Calculated properties

binary-encounter-Bethe (BEB) theory on G0W0 levels//ωB97X-D3(BJ) run on gaseous AlCl3(C2H4), name: trichloro(ethylene)aluminium (remark: not checked against measurements) finished: total electron ionization cross section at 100 eV = 17.2 Å², total electron ionization cross section at 200 eV = 13.2 Å², total electron ionization cross section at 500 eV = 7.54 Å², total electron ionization cross section at 1000 eV = 4.51 Å²
binary-encounter-Bethe (BEB) theory on G0W0 levels//ωB97X-D3(BJ) run on gaseous TiCl3(OiPr), name: trichloro(isopropoxo)titanium (remark: not checked against measurements) finished: total electron ionization cross section at 100 eV = 22.9 Å², total electron ionization cross section at 200 eV = 18.2 Å², total electron ionization cross section at 500 eV = 10.7 Å², total electron ionization cross section at 1000 eV = 6.45 Å²
binary-encounter-Bethe (BEB) theory on G0W0 levels//ωB97X-D3(BJ) run on gaseous SnH3Cl, name: chlorotrihydridotin (remark: not checked against measurements) finished: total electron ionization cross section at 100 eV = 8.12 Å², total electron ionization cross section at 200 eV = 6.01 Å², total electron ionization cross section at 500 eV = 3.33 Å², total electron ionization cross section at 1000 eV = 1.97 Å²
binary-encounter-Bethe (BEB) theory on G0W0 levels//ωB97X-D3(BJ) run on gaseous SiCl(OMe)3, name: chlorotrimethoxysilane (remark: not checked against measurements) finished: total electron ionization cross section at 100 eV = 19.5 Å², total electron ionization cross section at 200 eV = 15.9 Å², total electron ionization cross section at 500 eV = 9.50 Å², total electron ionization cross section at 1000 eV = 5.80 Å²
binary-encounter-Bethe (BEB) theory on G0W0 levels//ωB97X-D3(BJ) run on gaseous GaBr2I, name: dibromoiodogallium (remark: not checked against measurements) finished: total electron ionization cross section at 100 eV = 15.1 Å², total electron ionization cross section at 200 eV = 11.4 Å², total electron ionization cross section at 500 eV = 6.63 Å², total electron ionization cross section at 1000 eV = 4.04 Å²
binary-encounter-Bethe (BEB) theory on G0W0 levels//ωB97X-D3(BJ) run on gaseous V(NtBu)F3, name: (tert-butylimido)trifluorovanadium (remark: not checked against measurements) finished: total electron ionization cross section at 100 eV = 19.2 Å², total electron ionization cross section at 200 eV = 16.4 Å², total electron ionization cross section at 500 eV = 10.2 Å², total electron ionization cross section at 1000 eV = 6.35 Å²
binary-encounter-Bethe (BEB) theory on G0W0 levels//ωB97X-D3(BJ) run on gaseous YCl3(NH3), name: amminetrichloroyttrium (remark: not checked against measurements) finished: total electron ionization cross section at 100 eV = 17.2 Å², total electron ionization cross section at 200 eV = 13.3 Å², total electron ionization cross section at 500 eV = 7.65 Å², total electron ionization cross section at 1000 eV = 4.59 Å²
binary-encounter-Bethe (BEB) theory on G0W0 levels//ωB97X-D3(BJ) run on gaseous SiMe2(OEt)2, name: diethoxydimethylsilane (remark: not checked against measurements) finished: total electron ionization cross section at 100 eV = 24.0 Å², total electron ionization cross section at 200 eV = 19.2 Å², total electron ionization cross section at 500 eV = 11.3 Å², total electron ionization cross section at 1000 eV = 6.86 Å²
binary-encounter-Bethe (BEB) theory on G0W0 levels//ωB97X-D3(BJ) run on gaseous CoHCl2, name: dichlorohydridocobalt (remark: not checked against measurements) finished: total electron ionization cross section at 100 eV = 9.99 Å², total electron ionization cross section at 200 eV = 8.39 Å², total electron ionization cross section at 500 eV = 5.25 Å², total electron ionization cross section at 1000 eV = 3.28 Å²
binary-encounter-Bethe (BEB) theory on G0W0 levels//ωB97X-D3(BJ) run on gaseous SnCl3(NSi2H6), name: trichloro(disilylamido)tin (remark: not checked against measurements) finished: total electron ionization cross section at 100 eV = 22.4 Å², total electron ionization cross section at 200 eV = 17.0 Å², total electron ionization cross section at 500 eV = 9.63 Å², total electron ionization cross section at 1000 eV = 5.74 Å²
binary-encounter-Bethe (BEB) theory on G0W0 levels//ωB97X-D3(BJ) run on gaseous AlH3(C2H4), name: (ethylene)trihydridoaluminium (remark: not checked against measurements) finished: total electron ionization cross section at 100 eV = 9.37 Å², total electron ionization cross section at 200 eV = 7.06 Å², total electron ionization cross section at 500 eV = 3.98 Å², total electron ionization cross section at 1000 eV = 2.38 Å²
binary-encounter-Bethe (BEB) theory on G0W0 levels//ωB97X-D3(BJ) run on gaseous CF3CF=CHF, name: (Z)-1,2,3,3,3-pentafluoropropene (remark: not checked against measurements) finished: total electron ionization cross section at 100 eV = 10.7 Å², total electron ionization cross section at 200 eV = 9.78 Å², total electron ionization cross section at 500 eV = 6.46 Å², total electron ionization cross section at 1000 eV = 4.11 Å²